Calculated properties

We ran r2SCAN ΔSCF on r2SCAN+rVV10 geometries on a surface Hf atom (bonded to 6 O, and to O of the adsorbate; 1.6 Å below the adsorbate-free surface's top heavy atom; one of 3 alike) beside intact adsorbed Co(CO)3(NO) on hydroxylated monoclinic HfO2(-111), with 2.3 terminal OH and 2.3 bridging OH per nm² (coverage 0.76 per nm²) (remark: its lab check passed, but had no case like this; a bond of the surface opens; less sure for a transition metal in a compound) and found that its ΔE_B(Hf 4f7/2) relative to the substrate line is 0.18 eV, its initial-state part of BE(Hf 4f7/2) − BE(substrate Hf 4f7/2) is 0.14 eV and its final-state term of ΔE_B(Hf 4f7/2) relative to the substrate peak is 0.04 eV.

When a Hf atom (bonded to 3 N and H, and to 2 N of the surface) of adsorbed HfCp(NMe2)3 (with a ligand detached from its metal) on clean AlN(10-10) (surface coverage 0.59 nm⁻²) is calculated with PBEsol ΔSCF on r2SCAN+rVV10 geometries (remark: not checked against measurements; partly dissociated, with a bond stretched by over 18%; at best metastable, as a reacted form is lower; less sure for a transition metal in a compound), the Hf 4f7/2 binding energy shift with respect to Hf coordinated by 3 N and 5 C in gas-phase CpHf(NMe2)3 is 1.00 eV.

We ran r2SCAN ΔSCF on r2SCAN+rVV10 geometries on a Hf atom (bonded to 4 Cl, and to 2 N of the surface) of intact adsorbed HfCl4 on GaN(10-10), with one NH2 on each top Ga and one H on each top N (coverage 1.01 per nm²) (remark: not checked against measurements; less sure for a transition metal in a compound) and found that its Hf 4f7/2 chemical shift referenced to the hafnium atom bonded to 4 Cl in the free HfCl4 molecule is -3.16 eV, its initial-state component of the Hf 4f7/2 binding energy shift with respect to Hf coordinated by 4 Cl atoms in gaseous HfCl4 is -1.92 eV and its final-state effect on the Hf 4f7/2 core-electron binding energy shift from Hf bonded to 4 Cl in gaseous HfCl4 is -1.24 eV.

When a Hf atom (bonded to 4 Cl, and to 2 N of the surface) of intact adsorbed HfCl4 on a-Si2N2O with 1.7 NH2/nm², 3.4 OH/nm² and 3.4 NH/nm² (surface coverage 0.85 nm⁻²) is calculated with PBEsol ΔSCF on r2SCAN+rVV10 geometries (remark: not checked against measurements; one small patch, and a learned potential made the glass; the surface is metastable, as it has a lower form; less sure for a transition metal in a compound), the Hf 4f7/2 chemical shift referenced to the hafnium atom bonded to 4 Cl in the free HfCl4 molecule is -2.09 eV.